{"compound": "pair of bare Ru(0001) and, as its reference, amorphous SiO₂ with 4.1 OH/nm²", "system": "initial uptake of tricarbonyl(trimethylenemethane)ruthenium after the inhibitor butylamine (100 Pa; a layer with a one-molecule gap in each cell wherever it stays), 10 Pa precursor partial pressure", "method": "transition-state theory on optB88-vdW//r2SCAN+rVV10 (no better than guessing on published processes)", "remark": "r2SCAN+rVV10 missed its lab check on sticking probabilities; first steps on ideal surfaces, not a film's selectivity; one patch of a glass that a learned potential made; the reference surface relaxed to a lower form; the slab has a lower form; this approach missed its lab check on selectivity; uptake on Ru(0001) may be too high", "log10 of the uptake selectivity for Ru(0001) over SiO₂ (ratio of rates) at 150 °C": 4.6}